First-principles data

Sr$_{3}$Pd$_{2}$Sb$_{4}$ (C2/m, #12) was studied in r2SCAN+rVV10, where its plasma frequency equals 2.82 eV, its rms Fermi velocity equals 4.32 ×10⁵ m/s, its resistivity times mean free path equals 29.1 ×10⁻¹⁶ Ω m², its lowest plasma frequency equals 1.99 eV, its highest plasma frequency equals 3.30 eV and its resistivity times mean free path along best axis equals 22.0 ×10⁻¹⁶ Ω m².

Within r2SCAN meta-GGA, TiCoPdCu (P4mm) (remark: metallic, and in good metals electrons carry most of the heat) is found to have a bulk over shear modulus of 2.44, a longitudinal sound speed of 5.46 km/s, a transverse sound speed of 2.81 km/s, a mean sound speed of 3.15 km/s, a Debye temperature of 396 K and a minimum lattice thermal conductivity of 1.1 W/(m K).